Calculated properties

We ran DFT-PBEsol on the (11-20) surface of YMn2Si [R3m] (5.8 Å film) (remark: doubtful) and found that its average nearest-neighbor distance is 2.404 Å, its vertical distance between the film's topmost and bottommost nuclei is 4.159 Å and its shortest nearest-neighbor distance is 2.180 Å.